Calculated properties

According to r2SCAN on HSE06 geometries, cadmium at the magnesium position (Cd_Mg) in magnesium oxide (MgO) (charge +1, spin 1/2, about D2h symmetry, nucleus: Mg with 6 O at 2.05 to 2.12 Å, 2.12 Å from the atom with the most spin, mean of 2 alike) (remark: the isotropic part lacks core polarization) has an isotropic part of the ²⁵Mg hyperfine tensor of 0.51 MHz and a b(²⁵Mg) = (A∥ − a)/2 of -0.36 MHz.

At the harmonic transition-state theory on RPBE//rev-vdW-DF2 level, PH2(ads) → PH(ads) + H(ads) on Si-terminated Mo5Si3(110) (remark: the barrier may be too low, as DFT didn't follow the whole path) shows a lg(k_fwd/s⁻¹) at 200 °C of 3.3, a lg(k_fwd/s⁻¹) at 300 °C of 5.0, a lg(k_fwd/s⁻¹) at 400 °C of 6.3 and a log10 of the backward rate constant in site⁻¹ s⁻¹ at 300 °C and unit coverages of 6.2.

According to HSE06 on r2SCAN geometries, an O atom (bonded to 4 In; 2.47 Å from the defect) at interstitial H (charge -1; as H on metal; nearest metals Ga at 1.7 Å, In at 1.9 Å, Ga at 3.0 Å, In at 3.2 Å and In at 3.4 Å) in amorphous In-Ga oxide (In:Ga = 2:1) (remark: such values missed their lab check; a learned potential made the glass; the structure isn't a minimum in HSE06; usually not the lowest form at this charge) has a ¹⁷O NMR quadrupolar coupling parameter C_Q of -2.50 MHz.

At the rev-vdW-DF2 level, the band of the antisymmetric deformation of CH3 bonded to Si (6 modes per cell) at the reacting site after the step SiMe3(NMe2) → SiMe3* + NMe2* on W(110) with O occupying threefold hollows at half-monolayer coverage, (2×1) (cell area 1.1 nm²) (remark: such values missed their lab check in r2SCAN+rVV10; the product may have lower forms) shows an intensity-weighted harmonic frequency ΣI_iω_i/ΣI_i of 1407 cm⁻¹.

According to CCSD(T)//ωB97X-D3(BJ), the gas-phase dissociative electron attachment e⁻ + SbCl3(OMe2) → SbCl2(OMe2) + Cl⁻ (remark: not checked against measurements) has a thermodynamic energy threshold E_thr at 0 K of -0.10 eV.

According to PBEsol ΔSCF on r2SCAN+rVV10 geometries, a C atom (in C4H8O; bonded to 3 H and C) of reacted butanal (turned into C5H11O (with CH3 from the slab, on Si)) on a-SiO2 carrying 2.1 trimethylsilyloxy groups and 2.1 OH per square nanometre (at a coverage of 0.69/nm²) (remark: its lab check passed, but had no case like this; one small patch, and a learned potential made the glass; the surface is metastable, as it has a lower form; other products may be lower) has a C 1s BE (vs. E_vac of the adsorbate-free surface, one-point calibration to experiment) of 289.47 eV.

According to PBEsol on HSE06 geometries, vanadium at the titanium position in anatase TiO2 (charge -1, spin 1, about C2v symmetry, nucleus: O with 2 Ti at 1.85 to 1.93 Å and 1 V at 2.01 Å, 2.01 Å from the atom with the most spin, mean of 2 alike) has an a_iso(¹⁷O) of 1.33 MHz, an A_dip(¹⁷O) (A∥ = A_iso + 2A_dip) of -1.50 MHz, a ¹⁷O NQCC of -1.24 MHz and a net spin within the atom's Voronoi cell of 0.024 electrons.

At the ωB97M-V with measured sublimation enthalpies and rev-vdW-DF2's formation energy of the solid level, the reaction Ni(CH2CHCH2)Cp(g) + 13 AlH(CH3)2(g) → NiAl3(s) + Al(CH2CHCH2)(CH3)2(g) + AlCp(g) + 8 Al(CH3)3(g) + 13/2 H2(g) (remark: this method missed its lab check) shows an enthalpy change of the reaction at 298 K of -7.57 eV.

At the r²SCAN level, yttrium at the molybdenum position (Y_Mo) in molybdenum silicide (Mo3Si) (Pm-3n) (remark: not checked against measurements) shows a dissolution energy of Y with elemental bulk Y and Mo as reference states of 1.77 eV.

At the HSE06 on r2SCAN geometries level, an In atom (bonded to 5 O at 2.08 to 2.21 Å) in amorphous In-Ga-Zn oxide (In:Ga:Zn = 5:1:3) (defect-free, quenched sample 5) (remark: such values missed their lab check, which had only other elements; a learned potential made the glass) shows a ¹¹⁵In nuclear quadrupole coupling constant (C_Q) of 270 MHz.

At the BEEF-vdW on rev-vdW-DF2 geometries level, an ordered monolayer of the phosphonic acid C8H19O3P (R-PO(OH)2 → RPO3H* + ½ H2, R = octyl) on bare Re(0001) substrate (3.81 molecules/nm², 1 per cell) (remark: not checked against measurements) shows a reaction energy per molecule relative to the uncoated surface and gas-phase molecules (negative = favorable) of -2.19 eV and a WF of the uncoated surface of 5.24 eV.

At the transition-state theory on HSE06-D3(BJ)//r2SCAN+rVV10 level, the reaction AsH3(g) → AsH2* + H* (dissociative adsorption; AsH2 goes to the Al atom and H to the N atom) at two top atoms that face each other across a trough (bare Al and bare N) on clean AlN(10-10) slab (1.23 nm² supercell) (remark: r2SCAN+rVV10 missed its lab check on barriers) shows a log_10 k(1100 °C) for barrier crossing by the adsorbed reactant (k in s⁻¹) of 12.2, a log_10 k(1350 °C) for barrier crossing by the adsorbed reactant (k in s⁻¹) of 12.4 and a log_10 k(1600 °C) for barrier crossing by the adsorbed reactant (k in s⁻¹) of 12.5.

At the r²SCAN level, an In atom (bonded to 6 O at 2.10 to 2.51 Å) in In-Zn-O in the amorphous phase (In:Zn at. ratio 1:3) (defect-free quenched configuration #6) (remark: such values missed their lab check, which had only other elements; a learned potential made the glass) shows a ¹¹⁵In nuclear quadrupole coupling constant (C_Q) of 231 MHz and a quadrupole asymmetry parameter η of 0.25.

According to r2SCAN+rVV10//rev-vdW-DF2, the surface reaction Pt(CH2)(CH3)(CO)2_ads → Pt(CH3)(CO)2_ads + CH2_ads over Pt(111) (remark: this method puts whole depositions too far uphill; a bond is so stretched that an adsorbate may be little more than its pieces; a ligand is bound by another atom than usual) has an energy change of the surface reaction, each species adsorbed on its own of 0.12 eV.

According to HSE06//r2SCAN+rVV10, the reaction H(surface) + 1/2 Cl2(g) → Cl(surface) + 1/2 H2(g) on 4H-SiC(0001)–H (one H per topmost Si) after Cl substitution at 9.2 sites per nm² (0.98 nm² surface cell) (remark: r2SCAN+rVV10 missed its lab check on metals; a rebuilt layer, which a real surface needn't reach; on the hexagonally stacked one of this polytype's two terraces) has an avg. reaction energy, zero to current coverage of -1.38 eV.

At the r2SCAN+rVV10 level, initially bare Ru(10-10), after adsorbing 26.2 F per nm² (0.92 nm² cell) (remark: a rebuilt layer, which a real surface needn't reach; from a provisional projection; its electronic state is in doubt; r2SCAN+rVV10's magnetism here may be an artefact) shows a baseline mean ICOHP per surviving Ru–Ru back bond, prior to modification, surface Ru that goes on to bond 1 added F of -1.46 eV and a mean ICOHP per intact Ru–Ru back bond in the modified surface, surface Ru carrying 1 added F of -1.53 eV.

According to HSE06 on r2SCAN geometries, an O atom (bonded to 3 Ga at 1.85 to 1.87 Å) in In-Ga-O in the amorphous phase (In:Ga at. ratio 1:5) (defect-free quenched configuration #5) (remark: such values missed their lab check; a learned potential made the glass) has a ¹⁷O NMR quadrupolar coupling parameter C_Q of 6.13 MHz.

According to HSE06//r2SCAN+rVV10, an initially clean α-Al2O3(0001) slab in which 2.9 oxygen atoms per nm² have each been exchanged for 2 Cl (1.37 nm² surface cell) (remark: a rebuilt layer, which a real surface needn't reach) has a vacuum-level shift ΔE_vac from the unmodified surface, with the slab-interior potential as reference of 2.14 eV.

According to r²SCAN, Mn at the Rh/TiN coincidence phase boundary with (111) planes facing each other and N-terminated TiN (solute at the most open of the Rh sites, 1.00 nm² of interface per solute, matching 16:13 surface unit cells, rotated 13.9°, TiN at -0.4% and -0.4% strain) (remark: not checked against measurements; an idealized interface, with no sites tried inside the TiN) has an energy of the segregated solute minus that of the solute on a substitutional site in bulk Rh of -0.11 eV.

According to r2SCAN+rVV10, Pca2₁ Hf0.25Zr0.75O2 with 6.25% Gd on cation sites, compensated by vacancies on 1.56% of O sites (σ = 0, Zr23Hf7Gd2O63 SQS (one configuration), lowest path found for P reversal of 32 f.u., no constraint on the path) (remark: not checked against measurements) has a ferroelectric switching barrier of 33.1 meV per formula unit.

At the LC-ωPBE-D3(BJ)/SMD//B3LYP-D4 with no outer waters level, the aqueous conversion of [Ge(C7H4O3)(OH)3]⁻ (trigonal bipyramidal, singlet, ligand bound by 1 carboxyl O and 1 phenolic O) to [Ge(C7H5O3)(OH)4]⁻ (trigonal bipyramidal, singlet, ligand bound by 1 carboxyl O, protonated at phenolic O) (balanced by liquid water; ligand, in any protonation state: salicylate) (remark: not checked against measurements) shows a Gibbs energy change under standard-state conditions at 25 °C of 3.3 kJ/mol.

At the RPBE//rev-vdW-DF2 level, the reaction Al(C2H5)3* → Al(C2H5)2* + C2H5* on Al/Ni-terminated NiAl(110) precovered with 1.2 iPr-amd per nm² (1.64 nm² cell, iPr-amd: N,N'-diisopropylacetamidinate) (remark: an earlier saddle may be higher) shows a transition-state energy relative to the gas-phase reactant of 2.48 eV.

At the HSE level, Al on Zr's site next to Sc on Hf's site in HfZrO4 (Pc) (polar orthorhombic phase, Hf and Zr in alternate (001) planes, charge -1, spin 1/2, about C1 symmetry, nucleus: O with 1 Al at 1.94 Å, 1 Sc at 2.41 Å and 1 Zr at 2.41 Å, with the most spin) (remark: this charge is never the stable one) shows an a_iso(¹⁷O) of -50.9 MHz, an A_dip(¹⁷O) (A∥ = A_iso + 2A_dip) of -128 MHz, a ¹⁷O NQCC of -14.1 MHz, a η of 0.29, a net spin within the atom's Voronoi cell of 0.858 electrons and a PAW-sphere s spin population of the atom of 0.013 electrons.

According to RPBE//rev-vdW-DF2, the reaction cyclo[C(CH3)CH2CH2CH2CH]* → cyclo[C(CH3)CH2CH2CHCH]* + H* on Ir(100) has a barrier height from the adsorbed reactant to the transition state of 0.48 eV and a transition-state energy relative to the gas-phase reactant of 0.27 eV.

At the r²SCAN level, cadmium at the gallium position next to hydrogen at an interstitial site (Cd_Ga–H_i) in gallium nitride (GaN) (net charge 0 e) shows a QTAIM charge of a single N atom 0.7 Å away from the defect centre of -1.55 e, a mean Bader charge per atom for 3 Ga atoms lying 2.2 Å from the defect center of 1.61 e, a mean Bader charge per atom for 4 N atoms lying 3.1 Å from the defect center of -1.59 e, a mean Bader charge per atom for 4 N atoms lying 3.4 Å from the defect center of -1.62 e and a mean Bader charge per atom for 3 Ga atoms lying 4.0 Å from the defect center of 1.61 e.

According to DD-PBE0 on HSE06 geometries, niobium at the zirconium position next to silicon at the zirconium position (Nb_Zr–Si_Zr) in m-ZrO2 (charge -1, spin 1, about C1 symmetry, nucleus: O with 3 Zr at 2.13 to 2.25 Å and 1 Nb at 2.21 Å, 2.21 Å from the atom with the most spin) has an a_iso(¹⁷O) of 1.69 MHz, an A_dip(¹⁷O) (A∥ = A_iso + 2A_dip) of 1.47 MHz, a ¹⁷O NQCC of -0.97 MHz and a net spin within the atom's Voronoi cell of 0.056 electrons.

At the r2SCAN+rVV10 level, a neutral In atom on Ga's site in adsorbate-free GaSb(110) (1.58 nm² surface cell) shows an average In-host bond distance d_avg (surface atomic layer) of 2.78 Å, a mean In–host bond distance with In in the 2nd atomic layer of 2.82 Å, an avg. In-host bond length (In in atomic layer 3) of 2.78 Å, a ⟨d(In–host)⟩, layer 4 of 2.78 Å and a mean bond length ⟨d(In–host)⟩ for In at a site in the 6th atomic layer of 2.78 Å.

According to r2SCAN+rVV10, the reaction Si2Cl6(g) → SiCl3* + SiCl3* (dissociative adsorption) at neighbouring atoms of two dimers in one row (bare Si and bare Si) on otherwise H-passivated Si(001)-2×1 surface (2.36 nm² surface cell) has a newly formed Si–Si bond length in the product (shorter of two) of 2.33 Å and a larger of the two new Si–Si bond distances in the product structure of 2.34 Å.

According to CCSD(T)//ωB97X-D3(BJ), the gas-phase ion-pair formation e⁻ + SbCl2(SMe) → SbCl2⁻ + SMe⁺ (rearranged) + e⁻ (remark: not checked against measurements; a ground state's spin is unsure) has a thermodynamic energy threshold E_thr at 0 K of 8.52 eV.

According to r2SCAN+rVV10, polar orthorhombic (Pca21) ZrO2 with Ge on 3.12% of the cation sites and Sn on 3.12% of the cation sites (stress-free, one quasi-random Zr30GeSnO64 cell, single domain, axis 1 the long one and 3 along the polarization as counted from fluorite) (remark: not checked against measurements) has a piezoelectric strain constant d33 of -3.1 pm/V, a piezoelectric strain constant d31 of -5.9 pm/V, a piezoelectric strain constant d32 of -3.1 pm/V, a piezoelectric strain constant d15 of -5.2 pm/V, a piezoelectric strain constant d24 of 9.5 pm/V and an effective piezoelectric coefficient d33,f of a clamped film along c of -5.46 pm/V.

According to HISS, V_O with NH added, near the amorphous HfO2/amorphous In2O3 interface (2.0 Å into the a-HfO2 from interface 1) (remark: one site in one model; the passivant doesn't stay bonded at the defect; the defect moves or rebonds away from this site; a nearby site is lower; a lower state of another sort isn't counted; includes a wider rearrangement of the stack; the same calculation in HSE06 missed its lab check) has a +6/+4 trap level above the valence band edge of amorphous In2O3 of 1.69 eV.

According to transition-state theory on RPBE with r2SCAN+rVV10's prefactor, a single Cr adatom at a type-A step edge (square microfacet) of Al(111) (remark: the same calculation in r2SCAN+rVV10 missed its lab check on barriers; only a scale, as the barrier is under 3 kT) has an intralayer hop rate per path on the terrace, 25 °C of 1.3e+12 s⁻¹, an intralayer hop rate per path on the terrace, 100 °C of 1.4e+12 s⁻¹, an intralayer hop rate per path on the terrace, 250 °C of 1.6e+12 s⁻¹ and an intralayer hop rate per path on the terrace, 400 °C of 1.7e+12 s⁻¹.